Computed values

Task: estimate the PBEsol on HSE06 geometries result for a Pd atom occupying a Si lattice site (PdSi) in 4H-carborundum in P6_3mc (4H polytype, charge +1, spin 1/2, on the hexagonal site of Si, about C3v symmetry, nucleus: Si with 4 C at 1.88 to 1.89 Å, 4.63 Å from the atom with the most spin, mean of 3 alike) (remark: the isotropic part lacks core polarization).
Answer: ²⁹Si isotropic hyperfine coupling constant -3.51 MHz and ²⁹Si dipolar hyperfine coupling T (A∥ = a_iso + 2T) -0.70 MHz